r2SCAN+rVV10 run on Zr3IrRhAuZn3 [P3], In substituting for Ir, 1 in 6 (remark: doubtful: it includes the strain energy of another functional's geometry) finished: substitution energy = 1.45 eV